crystal & symmetry & case & functional & electron affinity (EA) [eV] & experiment \\
\hline
(10-10) Cs$_3$Bi$_2$Br$_9$ surface & P-3m1 & terminated by CsBr over 2 Br, from the bulk band edges & r²SCAN+rVV10 & 3.23 & - \\
Ca6HfO8 & Fm-3m & (100) surface, ending in O over Ca4O2, from the bulk band edges & r²SCAN & 0.09 & - \\
(310) In$_2$AlN$_3$ surface & Cmc2$_1$ & terminated by N over In, from the bulk band edges & HSE & 3.99 & - \\
(001) BaYCuTe$_3$ surface & Cmcm & terminated by a half-occupied layer of BaCuTe over Te, from the bulk band edges & HSE & 3.53 & - \\
La3BiO7 & Cmcm & (011) surface, ending in 2 O over O and 2 O, from the bulk band edges & r²SCAN & 4.21 & - \\
AgBiF4 & P4/mmm & (100) surface, ending in half a plane of AgF2 over BiF2, from the bulk band edges & r²SCAN & 4.10 & - \\
(010) KAlAs$_2$O$_7$ surface & P-1 & terminated by a half-occupied layer of K$_2$O$_2$ over AsO, from the bulk band edges & r²SCAN & 2.52 & - \\
(010) Mg$_3$Nb$_2$O$_8$ surface & Cmce & terminated by O over MgNb, from the bulk band edges & r²SCAN & 3.82 & - \\
LiEu4(CN2)3I3(10-10) surface & P6_3/mmc & outermost layer Eu, subsurface EuN4, from the bulk band edges & HSE & -0.38 & - \\
(001) SrSeO$_3$ surface & P2$_1$/m & terminated by O over Se, from the bulk band edges & r²SCAN & 1.59 & - \\
(100) C$_4$H$_3$KN$_2$O$_4$ surface & C2/c & terminated by 4 N over OH, from the bulk band edges & HSE & 2.90 & - \\
(010) LaGaOSe$_2$ surface & Pca2$_1$ & terminated by Se over Ga, from the bulk band edges & HSE & 4.68 & - \\
Cu2MgSiSe2S2 & Fmm2 & (113) surface, ending in Se over Si, from the bulk band edges & HSE & 3.54 & - \\
CuAlSeS & Cc & (010) surface, ending in AlSeS over Cu, from the bulk band edges & HSE & 3.40 & - \\
(10-1) titanite-type CaGe$_2$O$_5$ surface & C2/c & terminated by a half-occupied layer of GeO$_2$ over O, from the bulk band edges & HSE & 3.35 & - \\
Tl5Te2Cl & I4/mcm & (001) surface, ending in half a plane of Cl over 2 Tl, from the bulk band edges & HSE & 3.71 & - \\
(100) Ag$_3$FeV$_2$O$_8$ surface & C2/c & terminated by AgO (out of AgVO$_2$) over VO (out of AgVO$_2$) and O, from the bulk band edges & r²SCAN+U & 4.60 & - \\
(10-11) BaTiO$_3$ surface & P6$_3$/mmc & terminated by BaO$_2$ (out of BaO$_3$) over Ba, from the bulk band edges & r²SCAN & 2.22 & BaTiO3 (phase not stated): electron affinity = 3.82 eV (conduction band minimum relative to vacuum) \\
Na3NiH5 & Cmcm & (110) surface, ending in H over Na, from the bulk band edges & r²SCAN & 3.11 & - \\
(051) Cu$_2$SiO$_3$ surface & Imm2 & terminated by a half-occupied layer of O over Cu, from the bulk band edges & r²SCAN & 5.19 & - \\
(40-1) Y$_2$SnTe$_4$ surface & C2/m & terminated by a half-occupied layer of Sn over Te, from the bulk band edges & HSE & 3.87 & - \\
Ti2Pt2AlSb & I-42d & (101) surface, ending in half a plane of Pt over TiSb, from the bulk band edges & HSE & 3.27 & - \\
(010) Ca$_2$CrNbO$_6$ surface & P2$_1$/c & terminated by 2 O over Ca, from the bulk band edges & HSE & 3.05 & - \\
(111) ScCrF$_6$ surface & Fm-3m & terminated by a half-occupied layer of Cr over 3 F, from the bulk band edges & HSE & 4.55 & - \\
(101) Zr$_2$Pt$_2$GaBi surface & I-42d & terminated by Pt over ZrBi, from the bulk band edges & HSE & 3.22 & - \\
(11-20) Sr$_4$RuO$_6$ surface & R-3c & terminated by 2 Sr over 2 O, from the bulk band edges & r²SCAN & 1.55 & - \\
(110) Ag$_3$AsS$_4$ surface & Pmn2$_1$ & terminated by Ag over S, from the bulk band edges & r²SCAN & 4.80 & - \\
CrV3O9 & C2/c & (100) surface, ending in half a plane of Cr over O, from the bulk band edges & r²SCAN+U & 5.07 & - \\
(001) Sb$_2$Te$_3$ surface & C2/m & terminated by 2 Te over Sb, from the bulk band edges & r²SCAN+rVV10 & 4.57 & - \\
(10-11) β-Ca$_3$N$_2$ surface & - & terminated by Ca over N, Ca and N, from the bulk band edges & r²SCAN & 1.81 & - \\
(110) Sc$_2$Zr$_2$O$_7$ surface & C2/m & terminated by O over O and Sc, from the bulk band edges & HSE & 2.54 & - \\
(011) CdC$_6$O$_4$Cl$_2$·3H$_2$O surface & C2/c & terminated by O (out of OH) over H (out of OH) and Cl, from the bulk band edges & r²SCAN+rVV10 & 5.22 & - \\